Calculated properties

According to r2SCAN+SOC, TaZnAl in P4/nmm has a formation energy of -0.10 eV/atom.